Formula & Symmetry & System & Method & Result \\
\hline
Ta4AlC3 & P63/mmc & - & r2SCAN meta-GGA & density of states within about 0.4 eV of the Fermi level 0.313 states/eV per atom \\
half-Heusler ZrIrAs & - & - & r2SCAN meta-GGA & lattice constant a 6.124 Å; density 10.37 g/cm³; mean distance to the nearest neighbour 2.652 Å; shortest distance between two atoms 2.652 Å \\
InGa3 & I4/mmm & - & PET-OMat-S (machine-learned potential) & formation energy 0.0 eV/atom \\
Co2FeAl & #225 & Sn_Co, 1 of 16 replaced & AM05 & density of states within about 0.4 eV of the Fermi level 0.655 states/eV per atom; spin polarisation near the Fermi level -37.18 %; net spin moment of the cell 39.75 μB; largest spin moment on one atom 2.743 μB \\
ScTeI & P3m1 & sheet, 1 layer & DFT-LDA & theoretical band gap 1.4 eV \\
ordered Cd0.75Zn0.25S0.75Te0.25 & #8 & - & r²SCANh & theoretical widest gap near the Fermi level 1.269 eV; theoretical gap between filled and empty levels 1.269 eV \\
Cd9Hg6Te2Se13 & Cm & close pair & Stillinger-Weber (force field) & interaction energy of the pair (negative for attraction) -0.100 eV \\
(11-20) TaVN surface & #156 & 4.5 Å thin film & DFT (PBEsol) & work function 3.7 eV \\
ScAlTiO5 & Cmc21 & F substituting for O (site 4 of 5), 1 in 30 & r2SCAN meta-GGA & net spin moment of the cell 1 μB; largest spin moment on one atom 0.620 μB \\
ordered CsBaAs0.5Sb0.5 & #99 & - & PET-OMat-S (machine-learned potential) & volume 51 Å³/atom \\
Fe2Co3Ge & P-3m1 & - & DFT (PBEsol) & elastic constant C13 122.6 GPa; elastic constant C33 388.5 GPa; elastic constant C44 75.95 GPa; largest spin moment on one atom 2.796 μB; Poisson's ratio (Hill average) 0.317; longitudinal speed of sound in a polycrystal 6.073 km/s \\
ordered Mg0.25Hg0.75Se0.25Te0.75 & #160 & - & DFT (PBEsol) & elastic constant C44 10.76 GPa; Poisson's ratio (Hill average) 0.363; longitudinal speed of sound in a polycrystal 2.917 km/s; transverse speed of sound in a polycrystal 1.354 km/s; elastic Debye temperature 141.9 K \\
(11-20) ordered In0.6Al0.4Sb surface & #160 & 9.0 Å thin film & HSE06 hybrid DFT & surface energy 0.5 J/m2 \\
AsSeCl & C2/m & sheet, 1 layer & HSE06+D3 & ionization energy 6.5 eV \\
ScRuCoP2 & I-4m2 & (100) surface, 5.7 Å film & DFT (PBEsol) & surface energy 2.1 J/m2 \\
Co3Pd & - & (0001)-oriented film, ~8 Å thick & PBEsol+SOC & density of states within about 0.2 eV of the Fermi level 0.777 states/eV per atom; largest spin moment on one atom 1.795 μB; largest orbital moment on one atom, in size 0.083 μB \\